Simulation summary

- Pa2SeCl8 (space group C2/m): r²SCAN+rVV10 shifted to the HSE06 gap refractive index at 589 nm (at 24° from a) 1.92, refractive index at 589 nm (along b) 1.99, refractive index at 589 nm (at 18° from c) 2.37
- Pt15AgZn4 (space group P4/mmm): DFT (r2SCAN) formation energy -0.29 eV per atom
- Hf$_{3}$CTe (space group Cmcm): DFT (r2SCAN) nearest neighbours (Hf–C) 2.26 Å, nearest neighbours (Hf–Te) 2.89 Å
- Cs$_{4}$Pa$_{3}$NpS$_{12}$ (cesium protactinium neptunium sulfide) (space group Im-3m): r²SCAN+rVV10 nearest neighbours (Np–S) 2.62 Å, nearest neighbours (Pa–S) 2.63 Å, nearest neighbours (Cs–S) 3.71 Å